DFT results

We ran PBEsol on HSE06 geometries on the Au$_{Si}$–Sn$_{Si}$ center in diamond cubic Si (charge +1, spin 1, about C3v symmetry, nucleus: Si with 4 Si at 2.36 to 2.37 Å, 5.73 Å from the atom with the most spin, mean of 3 alike) (remark: the ground state is unsure; the isotropic part lacks core polarization) and found that its ²⁹Si Fermi contact term is -4.98 MHz and its axial spin-dipolar term b of the ²⁹Si A-tensor (A∥ = a$_{iso}$ + 2b) is -1.51 MHz.
When aluminum substituting for silicon next to vanadium substituting for silicon in 4H-SiC (4H polytype, charge -1, spin 1/2, on the hexagonal site of Si and the quasi-cubic site of Si, about Cs symmetry, nucleus: Si with 4 C at 1.85 to 1.90 Å, 3.11 Å from the atom with the most spin, mean of 2 alike) is calculated with PBEsol on HSE06 geometries (remark: the isotropic part lacks core polarization), the ²⁹Si Fermi contact term is -31.8 MHz and the axial spin-dipolar term b of the ²⁹Si A-tensor (A∥ = a$_{iso}$ + 2b) is -1.93 MHz.